DFT results

interstitial O in amorphous InGaZnO4, at a site where it rests at charge 0 as a peroxide ion, with O bonded to Ga at 2.04 Å, Zn at 2.16 Å, In at 2.27 Å, and O bonded to Ga at 2.06 Å, Ga at 2.15 Å, In at 2.42 Å by HSE06 (relaxed in HSE06) (remark: a learned potential made the glass; not checked against measurements, and a related check on crystals missed; the RPA puts such levels lower in energy; one site in one model) → (2-/0) defect level below the bottom of the conduction band 0.82 eV